Calculated properties

[r²SCAN+rVV10] TaReSi (space group P-62m): compression modulus = 281 GPa
[r²SCAN] Sr5Ta4O15 (space group P-3c1, no. 165): compression modulus = 138 GPa
[r²SCAN] ScTi2N2 (space group R-3m, no. 166): compression modulus = 191 GPa
[r²SCAN] Hf3CdN (space group Cmcm): compression modulus = 149 GPa
[r²SCAN+U] CoSn(PO4)2 (space group C2/m, no. 12): compression modulus = 92 GPa
[r²SCAN] SrPo (space group Fm-3m): compression modulus = 31 GPa
[r²SCAN] TaOs2 (space group I41/amd, no. 141): compression modulus = 330 GPa
[r²SCAN] Ho2Pt5Si2 (space group P4/mmm, no. 123): compression modulus = 174 GPa
[r²SCAN+U] SrCa3O4 (space group C2/m, no. 12): compression modulus = 109 GPa
[r²SCAN+rVV10] delafossite LaCuO2 (space group R-3m, no. 166): compression modulus = 111 GPa; vs observed: bulk modulus 154 GPa (delafossite, rhombohedral, powder, high-pressure XRD)
[r²SCAN] Mg2GaAsN4 (space group Pmn21): compression modulus = 156 GPa
[r²SCAN+rVV10] Ho2Mg (space group I4/mmm, no. 139): compression modulus = 42 GPa